Simulation summary

CaZnTaN<sub>3</sub> [Cc] was studied in HSE06 hybrid DFT, where its calculated E<sub>g</sub> (direct) equals 4.13 eV, its bandgap calculated with spin–orbit coupling (SOC) equals 3.92 eV, its ρ<sub>calc</sub> equals 6.26 g cm⁻³ and its E<sub>hull</sub> (compound itself excluded from the hull) equals 10 meV/atom.